{"compound": "freestanding anatase-phase (I41/amd) TiO2 nanosheet with (101) faces and 4 cation layers", "system": "2 adsorbed HF per face in a 2×1 cell (39 Å²)", "method": "LDA on r²SCAN+rVV10 geometries", "remark": "not checked against measurements; these methods wrongly put other TiO2 phases below rutile", "energy above the bulk rutile polymorph (P42/mnm) plus free HF at 0 K [meV per cation]": -174.7, "ΔE_bulk of the parent crystal vs. rutile (P42/mnm) [meV per cation]": -35.8}